AlB7P8 [Imm2] | PBE+D3(BJ) | longest center-to-vertex distance in the Al coordination polyhedron: 2.069 Å
scandium aluminate [C2/m], -2.25% biaxial strain in the (001) plane | PBE | longest center-to-vertex distance in the Al coordination polyhedron: 2.116 Å | out-of-plane strain ε_⊥ for the (001) orientation: 1.593 %
Ga3AlO6 [Cm], -1% uniaxial strain along [010] | PBEsol | longest center-to-vertex distance in the Al coordination polyhedron: 1.811 Å | average Poisson strain: 0.287 %
In₅AlP₆ [Cm], +3% uniaxial strain along [001] | r²SCAN | longest center-to-vertex distance in the Al coordination polyhedron: 2.434 Å | average Poisson strain: -1.003 %
GaAlP2 [Pmn21] | PBEsol | longest center-to-vertex distance in the Al coordination polyhedron: 2.367 Å
Sc2InAl3N6 [Amm2], +2% biaxial strain in the (001) plane | PBE (remark: doubtful) | longest center-to-vertex distance in the Al coordination polyhedron: 2.244 Å
Pb₂AlNbO₆ [Pmm2], +0.75% biaxial strain in the (001) plane | LDA | longest center-to-vertex distance in the Al coordination polyhedron: 1.983 Å | out-of-plane strain ε_⊥ for the (001) orientation: -0.694 %
Ga2Al2SnO8 [C2/m], +1% biaxial strain in the (001) plane | PBEsol | longest center-to-vertex distance in the Al coordination polyhedron: 2.049 Å | out-of-plane strain ε_⊥ for the (001) orientation: -0.618 %
gamma′-Cu₃Al | PBE | longest center-to-vertex distance in the Al coordination polyhedron: 2.622 Å
Al4N3F3 [C2], +1% biaxial strain in the (001) plane | PBE | longest center-to-vertex distance in the Al coordination polyhedron: 2.183 Å | out-of-plane strain ε_⊥ for the (001) orientation: -0.540 %
GaAlN₂ [Pmn2₁], +2.4% uniaxial strain along [100] | PBE | longest center-to-vertex distance in the Al coordination polyhedron: 1.930 Å | average Poisson strain: -0.573 %
Lu4AlNbO10 [Cc], +1.5% biaxial strain in the (001) plane | PBE | longest center-to-vertex distance in the Al coordination polyhedron: 1.835 Å | out-of-plane strain ε_⊥ for the (001) orientation: -0.970 %
Al₂NAs [Pmn2₁], -1% uniaxial strain along [100] | LDA | longest center-to-vertex distance in the Al coordination polyhedron: 1.963 Å | average Poisson strain: 0.275 %
Co₂NiAgAl₄ [Pmmm], -0.5% uniaxial strain along [100] | PBEsol | longest center-to-vertex distance in the Al coordination polyhedron: 3.043 Å | average Poisson strain: 0.197 %
ScInAl₂N₄ [P2/m], -1% biaxial strain in the (001) plane | PBE | longest center-to-vertex distance in the Al coordination polyhedron: 2.115 Å | out-of-plane strain ε_⊥ for the (001) orientation: 0.356 %
LaCu2AlO4 [C2/m], at 10 GPa | PBEsol | longest center-to-vertex distance in the Al coordination polyhedron: 1.982 Å | change in cell volume: -7.320 %